Calculated properties

We ran SevenNet-l3i5 (machine-learned potential) on Cu₅Pt₃ (P4/mmm, #123) and found that its formation energy is -0.15 eV per atom.